Computed values

Crystal; Symmetry; Theory; Magnetization M [Bohr magnetons per atom]
Al3 B10 Li2; Cmmm; PBE; 0.00
Mn1 Mo2 O7; P6̄m2; r2SCAN; 0.00
Rb1 S2 Sb1; P1̄; PBE; 0.00
Cu1 Lu1 S2; P2₁/c; PBE; 0.00
As2 Au2 Ba1; I4/mmm; r2SCAN; 0.00
Ca7 O18 Sb2 Zr3; P3; r2SCAN; 0.00
Al2 Ba2 O7 Pb2; P3̄; r2SCAN; 0.00
Be1 C2 O4; I4/mcm; r2SCAN+rVV10; 0.00